DFT results

[DFT-PBEsol] Mo5Ti3 (space group C2, no. 5): min. optical phonon freq. at Γ (imag. as negative) = 168.4 1/cm, electron-phonon coupling constant λ = 0.446, electronic mean free path ℓ at 300 K = 5.667 nm
[MACE-MPA-0 (machine-learned potential)] Al3Ti4 (space group P6/mmm, no. 191): min. optical phonon freq. at Γ (imag. as negative) = 106.2 1/cm